Computed values

| compound | space group | functional | result |
|---|---|---|---|
| monoclinic RbEu2F8 | C2/m | r²SCAN | Eu 5d PDOS at EF (states/eV/Eu atom) 0.011; Eu 4f PDOS at EF (states/eV/Eu atom) 3.38; F 2p PDOS at EF (states/eV/F atom) 0.29 |
| monoclinic Ba2P7Cl | P21/m | r2SCAN+rVV10 | principal component of the electric field gradient at the chlorine site 1.63 ×10²¹ V/m²; asymmetry parameter η of the Cl EFG tensor 0.47; absolute value of eQV_zz/h at the chlorine nucleus 3.23 MHz; highest ν_NQR(Cl) 1.67 MHz |
| monoclinic KHgBe2F8 | C2/m | r²SCAN | VB1–VB2 splitting in the spin channel of the VBM 0.13 eV |
| orthorhombic Ni5Ir | Cmmm | r²SCAN | ε1 at 633 nm -14; imaginary relative permittivity (2nk) at 633 nm 26 |
| monoclinic Li2CeTmSe4 | P2/m | r²SCAN | total magnetization excluding the 4f moments of thulium 1 μB per formula unit; magnetization μ0M (Tm-4f moments not included) 0.061 T |
| Ba2EuUO6 | P21/c | r²SCAN | 5p orbital population per Ba atom (occupied states) 5.9; occupied Ba 5p band center relative to the Fermi level -12.85 eV; 5d orbital population per Eu atom (occupied states) 1.1; occupied Eu 5d band center relative to the Fermi level -4.10 eV; 4f orbital population per Eu atom (occupied states) 6.3; occupied Eu 4f band center relative to the Fermi level -0.90 eV |
| Sr2ScNbO6 | C2/m | r²SCAN | calculated density 5.18 g/cm^3 |
| hexagonal La2Ag6Ga3 | P-62m | r²SCAN | bare intraband plasma frequency ħω_p 3.60 eV; minimum unscreened plasma energy over polarizations 3.35 eV; first (lowest) plasmon energy 10.74 eV; negative of the ratio of the real to the imaginary part of the permittivity at 633 nm 0.83; solar absorptance of an opaque sample 35 %; light transmittance τv of a 10 nm layer 34 % |
| cubic La2C | Fd-3m | r²SCAN | 5d orbital population per La atom (occupied states) 2.0; 4f orbital population per La atom (occupied states) 0.1; occupied La 4f band center relative to the Fermi level -1.45 eV; 2p orbital population per C atom (occupied states) 3.1; occupied C 2p band center relative to the Fermi level -1.71 eV |
| Sc4Ag2InAl | R-3m | r²SCAN | closest Sc–Ag contact distance 2.90 Å; closest Sc–Al contact distance 2.94 Å; closest Sc–In contact distance 3.01 Å |
| orthorhombic NbMo14Al | Cmmm | r²SCAN | Fermi-level density of states 0.63 per eV per atom |
| orthorhombic BaHfSe3 | Cmcm | r2SCAN+rVV10 | electron band mass 0.28 m₀ |
| LaAu | Pnma | r²SCAN | L* value 81; a* coordinate in CIELAB color space -5; b* 16; C*ab 17 |
| orthorhombic La6In5Sb | Immm | r²SCAN | closest La–In contact distance 3.33 Å; closest La–Sb contact distance 3.37 Å |
| orthorhombic PuNi2GeH | Cmcm | r²SCAN | magnetic moment 0.0 μB per atom |
| trigonal Sc6O | P-31m | r²SCAN | elastic shear modulus 45.0 GPa; modulus of elasticity in tension 112 GPa; lateral contraction ratio ν 0.24; calculated density 3.24 g/cm^3; bulk modulus −V(∂P/∂V) 72.8 GPa; AU 0.11 |
| trigonal CsErVBr6 | P312 | r2SCAN+U+rVV10 | V site magnetic moment without 4f moments 2.59 μ_B |
| monoclinic Ba3Ga2Sn4 | C2/m | r²SCAN | closest Ga–Sn contact distance 2.77 Å; closest Ba–Ga contact distance 3.41 Å; closest Ba–Sn contact distance 3.46 Å |
| rhombohedral Ag3Sc3SnSe8 | R-3m | HSE | calculated band gap Eg 0.4 eV |
| Y5Mg4Al4 | I4/m | r²SCAN | mean Bader basin volume V_Bader of Y 20.6 Å³; mean Bader basin volume V_Bader of Mg 10.0 Å³; mean Bader basin volume V_Bader of Al 45.2 Å³ |
| orthorhombic CuAuSn2Se4 | Fmm2 | HSE | calculated band gap in the presence of spin-orbit coupling 0.00 eV |
| monoclinic Rb2Zn3(P2O7)2 | P21 | r²SCAN | average Bader charge of Rb 0.91 e; average Bader charge of Zn 1.42 e; average Bader charge of P 3.88 e; average Bader charge of O -1.54 e |
| monoclinic Sc2Mn4Co3C3 | C2/c | r²SCAN | Fermi-level density of states 0.29 per eV per atom |
| orthorhombic ordered Ta0.5Nb0.5Ga | Pmc21 | r²SCAN | closest Ga–Ga contact distance 2.46 Å; closest Nb–Ga contact distance 2.64 Å; closest Ta–Ga contact distance 2.64 Å |